Calculated properties

P-doped Σ3 (112)[1-10] symmetric tilt grain boundary of fcc Cu, one solute atom per 0.63 nm² | RPBE (remark: the same calculation in r2SCAN missed its lab check) | impurity segregation energy from substitutional solution in bulk copper, energetically most favourable site (negative if bound) -0.30 eV